First-principles data

HSE06 hybrid DFT run on Mo₂Al (#164), (10-11) face, slab thickness = 8.8 Å (remark: doubtful: it includes the strain energy of another functional's geometry) finished: γ_surf = 2.67 J/m2